{"formula": "sinoite (Si₂N₂O)", "case": "silicon-site vacancy paired with oxygen on the nitrogen site (VSi–ON), charge -2, spin 1/2, about C1 symmetry, nucleus: N with 2 Si at 1.63 to 1.64 Å, 2.93 Å from the atom with the most spin", "xc": "HSE06", "nitrogen-14 hyperfine interaction tensor eigenvalue closest to zero [MHz]": 16.5, "intermediate-magnitude principal value of the ¹⁴N hyperfine tensor [MHz]": 16.6, "largest-magnitude principal component of the nitrogen-14 hyperfine interaction [MHz]": 25.0, "core-polarization contribution to the ¹⁴N isotropic hyperfine coupling constant [MHz]": -2.43}
{"formula": "β-Si3N4", "sg": "P63/m", "case": "interstitial O, charge -1, spin 1/2, about Cs symmetry, nucleus: N with 3 Si at 1.74 to 1.75 Å, 2.5 Å from the atom with the most spin", "xc": "HSE06", "remark": "this charge is never the stable one", "nitrogen-14 hyperfine interaction tensor eigenvalue closest to zero [MHz]": 2.50, "intermediate-magnitude principal value of the ¹⁴N hyperfine tensor [MHz]": 2.52, "largest-magnitude principal component of the nitrogen-14 hyperfine interaction [MHz]": 13.6, "core-polarization contribution to the ¹⁴N isotropic hyperfine coupling constant [MHz]": -3.46}
{"formula": "GaN", "case": "gallium-site vacancy paired with a fluorine-on-nitrogen substitution (VGa–FN), charge 0, spin 1/2, about C1 symmetry, nucleus: N with 3 Ga at 1.92 to 1.93 Å, with the most spin", "xc": "HSE06", "nitrogen-14 hyperfine interaction tensor eigenvalue closest to zero [MHz]": -0.97, "intermediate-magnitude principal value of the ¹⁴N hyperfine tensor [MHz]": -1.03, "largest-magnitude principal component of the nitrogen-14 hyperfine interaction [MHz]": 114, "core-polarization contribution to the ¹⁴N isotropic hyperfine coupling constant [MHz]": -39.2}
{"formula": "AlN", "case": "aluminum on the nitrogen site (AlN), charge +1, spin 3/2, about C3v symmetry, nucleus: N with 4 Al at 1.86 to 1.91 Å, 3.19 Å from the atom with the most spin, mean of 6 alike", "xc": "HSE06", "nitrogen-14 hyperfine interaction tensor eigenvalue closest to zero [MHz]": 4.22, "intermediate-magnitude principal value of the ¹⁴N hyperfine tensor [MHz]": 4.24, "largest-magnitude principal component of the nitrogen-14 hyperfine interaction [MHz]": 7.37, "core-polarization contribution to the ¹⁴N isotropic hyperfine coupling constant [MHz]": -0.88}